atomic H adsorbed on Si(110), with one H on each top Si atom, areal density of adsorbates: 0.80 nm⁻²
functional: rev-vdW-DF2//r2SCAN+rVV10
remark: not checked against measurements; at best metastable, as a reacted form is lower in r2SCAN+rVV10; a bond of the surface opens
adsorption energy (negative if bound): -1.05 eV
adsorption energy (against half a free H2 molecule): 1.38 eV

adsorbed TaBr₅ on alpha-cristobalite SiO₂(101), 4.9 single SiOH/nm², coverage 0.61 × 10¹⁴ cm⁻², molecular state
functional: HSE06-D3//r2SCAN+rVV10
remark: the same calculation in r2SCAN+rVV10 missed its lab check
adsorption energy (negative if bound): -1.25 eV